First-principles data

1. CH3CHOH adsorbed on Mo(110) precovered with 1.8 CH2CHCHCH2 per nm², 1.12 nm² cell: optB88-vdW//rev-vdW-DF2 (remark: the same calculation in rev-vdW-DF2 missed its lab check on clean surfaces) formation energy (against CH4(g), H2O(g) and H2(g)) 1.15 eV, change in adsorption energy from the clean surface (positive if weaker) 0.18 eV
2. CH3NHCH2_ads on ruthenium (0001): r2SCAN+rVV10//rev-vdW-DF2 (remark: the same calculation in rev-vdW-DF2 missed its lab check) formation energy (against CH4(g), NH3(g) and H2(g)) 0.82 eV
3. defect of charge +2 consisting of holes self-trapped as a peroxide in amorphous InGaZnO4 obtained by cooling at 3 kelvin per picosecond, on atoms within a few Å of an O site at the top of the valence band, originally bonded to Ga at 1.82 Å, Zn at 1.98 Å, Zn at 2.02 Å, Zn at 2.11 Å, Fermi level at the conduction band minimum, against the perfect film: HISS (remark: a learned potential made the glass; not checked against measurements, and a related check on crystals missed; one site in one model) formation energy (charge +2) 4.30 eV